Calculated properties

r²SCAN+rVV10 predicts that a single Bi atom adsorbed on the Cl-passivated Si(100)-2×1 surface with one Cl per dimer atom has a nearest-neighbor Cl distance at the saddle point of the minimum-barrier hop of 3.73 angstrom, a Δz from the clean surface's topmost atom, at the saddle point of the hop with the lowest activation energy of 3.14 angstrom, a Bader charge at the transition state of the lowest-barrier hop of 0.06 e and a size of the adatom's Hirshfeld spin moment at the activated state of the easiest hop of 2.85 μ_B.